Computed values

compound & space group & case & method & remark & result \\
\hline
reaction of S(O)$_2$(OH)(OOH) with Si(OH)$_3$(GeH$_3$) in water to give H$_2$SO$_4$ and Si(OH)$_3$(OGeH$_3$) & - & undissociated solutes at 1 mol L⁻¹ in pure water, no explicit solvent molecules & PBE0-D3(BJ)/SMD//B3LYP-D4 & checked against only a few measurements & ΔG of reaction (25 °C) -470.9 kJ/mol \\
surface step SiI$_3$OC(CH$_3$)(CHC(CH$_3$)(O))* → acac* + SiI$_3$* on the Co/Si-terminated CoSi$_2$(110) surface & - & acac: acetylacetonate & r2SCAN+rVV10//rev-vdW-DF2 & not checked against measurements; a lower, chelated state may have been missed & Δ$_r$E for separately adsorbed species -1.03 eV \\
aqueous conversion of [V(C2H4O2)(OH)(H2O)4]²⁺ (octahedral, triplet, ligand bound by 1 carboxyl O, protonated at carboxyl O) to [V(C2H3O2)(H2O)6]²⁺ (capped trigonal prismatic, triplet, ligand bound by 1 carboxyl O) & - & balanced by liquid water; ligand, in any protonation state: acetate & LC-ωPBE-D3(BJ)/SMD//B3LYP-D4 with no outer waters & not checked against measurements & ΔG° at 25 °C 46.9 kJ/mol \\
reaction Si3H8* → SiH3SiH2SiH2* + H* on Si-terminated PtSi(011) (axes b < a < c) precovered with 3.8 CH2CHCH2 per nm² & - & 1.58 nm² of surface per periodic cell & r2SCAN+rVV10//rev-vdW-DF2 & the same calculation in rev-vdW-DF2 missed its lab check on clean surfaces' barriers; the saddle has no imaginary mode on a rigid slab; it binds differently on the clean surface & change in apparent activation energy relative to the clean surface, both measured from the gas phase 0.55 eV \\
cubic RuSi & Pm$\bar{3}$m, No. 221 & dissolved Cd, Δμ$_i$ ≤ 0 and vacancy E$_f$ ≥ 0 as the only bounds on the rich limits, no limits from other compounds & r²SCAN & this method missed its lab check; may not be converged with the cell's size; this route is in doubt & Q (V_Ru mechanism, equilibrium, Ru-rich, from the most stable site) 6.65 eV; Q (V_Si mechanism, equilibrium, Ru-rich, from the most stable site) 2.47 eV; Q (V_Ru mechanism, equilibrium, Si-rich, from the most stable site) 5.84 eV; Q (V_Si mechanism, equilibrium, Si-rich, from the most stable site) 2.74 eV \\
MoC & P-6m2 & Bi migration by the vacancy mechanism, on C's site, paired with a vacancy of C & r²SCAN & this method missed its lab check & activation energy of diffusion at a fixed vacancy concentration 3.28 eV \\
amorphous gallium-zinc oxide (1:1 Ga:Zn) & - & O atom (of a hydroxyl; neighbours Ga at 1.98 Å (which has 5 O), Zn at 2.08 Å (5 O), Zn at 2.25 Å (5 O); H at 0.983 Å; 0.98 Å from the defect) at interstitial H (charge +1; as a hydroxyl; nearest metals Zn at 2.5 Å, Ga at 2.5 Å, Zn at 2.5 Å, Zn at 2.6 Å and Ga at 2.8 Å) & LAK on r2SCAN geometries & such values missed their lab check; a learned potential made the glass; includes a lasting rearrangement of the glass & NQCC C_Q for ¹⁷O -5.34 MHz; η$_Q$ 0.63 \\
(2×2)-O_hcp/Ru(0001) at θ_O = 0.25 & - & C atom (in CH3; bonded to 3 H, and to Ru of the surface) of reacted ZnMe2 (split into CH3Zn (on Ru) and CH3 (on Ru)), at a coverage of 0.99/nm² & PBEsol ΔSCF on r2SCAN+rVV10 geometries & its lab check passed, but had no case like this; other products may be lower & C 1s core-level binding energy (CLBE, Fermi-level reference, aligned to one measured peak) 282.47 eV \\
hexagonal WC & P$\bar{6}$m2, No. 187 & diffusion of interstitial helium, along the slowest direction, in the (001) plane & PBEsol + harmonic transition-state theory on rescaled r2SCAN geometries and vibrations & not checked against measurements & log10 of the diffusion coefficient in m²/s at 100 °C -30.4; log10 of the diffusion coefficient in m²/s at 400 °C -19.7; log10 of the diffusion coefficient in m²/s at 800 °C -14.7; effective activation energy of diffusivity, −k$_B$ d(ln D)/d(1/T), at 400 °C 1.78 eV; log10 D$_0$ (D$_0$ in m²/s, T = 400 °C) -6.3 \\
hydroxylated hexagonal La2O3(0001), with 10.0 OH per nm² & - & C atom (in C2H6Al; bonded to 3 H and Al; one of 2 alike) of the adsorbed product of the step O-H* + AlMe3 → O-AlMe2* + CH4, coverage 0.83 per nm² & PBEsol ΔSCF on r2SCAN+rVV10 geometries & not checked against measurements; one of several forms of this termination; the surface is metastable, as it has a lower form; the product may have lower forms; a little less sure, as it converged slowly & C 1s core-level shift with respect to C bound to 3 H and Al in gaseous TMA -2.23 eV \\
periclase (MgO) & - & oxygen-site fluorine adjacent to magnesium-site boron, charge -1, spin 1/2, about Cs symmetry, nucleus: O with 5 Mg at 1.95 to 2.06 Å, 2.56 Å from the atom with the most spin, mean of 2 alike & HSE & - & principal component of A(¹⁷O) with the smallest absolute value -16.4 MHz; ¹⁷O principal hyperfine coupling constant (middle by magnitude) -16.6 MHz; ¹⁷O principal hyperfine coupling constant (largest in magnitude) -26.1 MHz; core-polarization contribution to the ¹⁷O isotropic hyperfine coupling constant 2.05 MHz \\
antipolar Pbca-HfO$_2$ with 12.5% of the host cations replaced by scandium and 3.12% of the oxygen sites left vacant to compensate & - & +2% biaxial strain relative to the polar phase's (111) plane, lowest-energy orientation for this phase, one Hf$_{28}$Sc$_4$O$_{62}$ SQS cell & r²SCAN & not checked against measurements & total energy relative to the ferroelectric orthorhombic (Pca2_1) film -3.6 meV per formula unit \\
amorphous InGaZn$_4$O$_7$ capped with amorphous HfO$_2$ & - & O atom (bonded to 1 Ga at 1.97 Å, 2 Zn at 1.98 to 2.06 Å and 1 In at 2.14 Å; 2.6 Å from the defect's centre; 3.5 Å into the amorphous InGaZn4O7 from the interface) at an O vacancy (charge 0; 2.7 Å into the amorphous InGaZn4O7 from the interface) in a stack & PBEsol ΔSCF on HSE06 geometries & atoms' shifts narrowly missed their lab check; one small model of the interface & XPS binding-energy shift of O 1s from the same atom's defect-free value -0.28 eV; O 1s core-level shift in the initial-state approximation, with respect to the same atom in the absence of the defect -0.02 eV; screening part of the defect-induced O 1s core-level shift (same atom, with vs. without the defect) -0.26 eV \\
a-MgAl$_2$O$_4$ & - & one H2O molecule, at rest in the deepest energy well of a single cell, centered 2.18 Å from the closest atom of the undisturbed matrix, with a closest contact of 1.65 Å between H and O & r2SCAN+rVV10 & a learned potential made the glass; bonds of the glass change; for the intact gas, which may also react with the glass & harmonic vibrational frequency of the guest's 7th highest mode with the glass atoms frozen 310 1/cm; harmonic vibrational frequency of the guest's 8th highest mode with the glass atoms frozen 260 1/cm; harmonic vibrational frequency of the guest's 9th highest mode with the glass atoms frozen 240 1/cm \\
In-Ga-Zn oxide (amorphous, 2:3:1 metal atomic ratio) & - & In atom (bonded to 6 O; 2.80 Å from the defect) at an O vacancy holding two H (charge +2; as one H on metal and a hydroxyl; the missing O was bonded to 1 In and 2 Ga; nearest metals Ga at 1.9 Å, In at 2.1 Å, Ga at 2.5 Å, In at 3.1 Å and Ga at 3.5 Å) & HSE06 on r2SCAN geometries & such values missed their lab check, which had only other elements; a learned potential made the glass & ¹¹⁵In quadrupolar coupling constant C_Q -196 MHz \\
anatase TiO$_2$ (I41/amd) containing 1.8×10²¹ cm⁻³ substitutional H on O sites (3.12% site fraction) & - & periodic dopants in the neutral charge state, lattice vectors of the r2SCAN-relaxed undoped host, spin-orbit effects omitted & LAK on r2SCAN geometries & not checked against measurements; the Fermi level is uncertain & E$_F$ − E$_C$ 0.407 eV \\
Si_Ta substitutional defect in amorphous Ta$_{39}$Al$_{14}$N$_{47}$ & - & arithmetic mean over sites & r²SCAN & not checked against measurements; a learned potential made the glass; some hops don't start from their lowest state; sites were chosen for an easy hop of the host's atom & E$_m$ into a neighbouring V_Ta 0.67 eV \\
polar Pca2₁ Hf$_{0.5}$Zr$_{0.5}$O$_2$ containing Eu on 12.5% of cation sites together with compensating O-site vacancies on 3.12% of O sites & - & mechanically free, single Hf$_{14}$Zr$_{14}$Eu$_4$O$_{62}$ SQS, monodomain, long axis as 1, polarization as 3, sign of P taken from the fluorite reference & GGA-PBEsol & not checked against measurements & piezoelectric coefficient d$_{33}$ -1.5 pm/V; piezoelectric coefficient d$_{31}$ 2.5 pm/V; piezoelectric coefficient d$_{32}$ -3.3 pm/V; piezoelectric coefficient d$_{15}$ 4.5 pm/V; piezoelectric coefficient d$_{24}$ 11.2 pm/V; d33,f piezo coefficient of a clamped thin film (c-axis direction) -1.89 pm/V \\
clean Ge(100)-p(2×2) surface with asymmetric dimers & - & N atom (bonded to 3 H, and to Ge of the surface) of intact adsorbed NH3, at a coverage of 0.78/nm² & HSE06 ΔSCF on r2SCAN+rVV10 geometries & - & BE(N 1s) relative to E$_{vac}$ of the surface prior to adsorption (single-line experimental calibration) 406.16 eV \\
La_Ru substitutional defect in amorphous Ru$_{37}$Ta$_{37}$N$_{26}$ & - & arithmetic mean over sites & r²SCAN & not checked against measurements; a learned potential made the glass; some hops differ from the host atom's; only 1 site gave a value; sites were chosen for an easy hop of the host's atom & binding energy with an adjacent ruthenium vacancy, positive when binding is favorable 0.66 eV \\
amorphous HfF$_4$ & - & ligand transfer F* + CCl4 → Cl* + CFCl3, which hands Cl to a top Hf atom (originally bonded to 6 F), simulation cell with a 1.39 nm² cross-section parallel to the surface & transition-state theory on RPBE//r2SCAN+rVV10 & r2SCAN+rVV10 missed its lab check on barriers; one site of one small amorphous model; the saddle may be that of another motion & common logarithm of the reaction frequency per free site in s⁻¹ at 150 °C, gas supplied at 1 Torr -13.4; common logarithm of the reaction frequency per free site in s⁻¹ at 250 °C, gas supplied at 1 Torr -10.5; common logarithm of the reaction frequency per free site in s⁻¹ at 350 °C, gas supplied at 1 Torr -8.6 \\
pristine Ta(110) & - & O atom (bonded to 3 Ta of the surface; one of 3 alike) of reacted O3 (split into 3 × O (on Ta)), at a coverage of 0.81/nm² & RPBE ΔSCF on r2SCAN+rVV10 geometries & not checked against measurements; other products may be lower & O 1s XPS BE shift (ref. O bonded to O in O$_3$ gas, adsorbate-free surface WF added) -6.35 eV \\
amorphous In-Ga oxide (In:Ga = 3:1) & - & Ga atom (bonded to 4 O; 3.68 Å from the defect) at interstitial H (charge -1; as a hydroxyl; nearest metals Ga at 2.7 Å, Ga at 2.7 Å, In at 2.8 Å, In at 2.8 Å and Ga at 3.2 Å) & r²SCAN & not checked against measurements; a learned potential made the glass; metals trap two of the electrons, and in HSE06 such forms are almost never as stable as charge +1; includes a lasting rearrangement of the glass; without the cell's charged background, about 0.2 eV higher per unit of positive charge; with the core hole its sign may differ & ΔE$_B$(Ga 1s, initial state) with respect to the pristine-film Ga average 0.06 eV; initial-state gallium 1s core-electron binding energy minus that of the same atom without the defect -0.01 eV \\
capacitor stack at 0 V (film: wurtzite Al$_{0.75}$Y$_{0.25}$N (0001), both electrodes: B-terminated ZrB$_2$ (0001)) & - & 8 cation planes thick, ordered alloy with zigzag chains of the rarer cation, AlB$_2$-type ZrB$_2$ strained to fit the film, abrupt single-domain model, planes numbered from the interface P points away from & r2SCAN+rVV10 & not checked against measurements; the electrode is strained by up to 5.6% & layer-projected DOS at the Fermi energy, cation layer 7 0.0030 per eV per cation; layer-projected DOS at the Fermi energy, cation layer 8 0.024 per eV per cation \\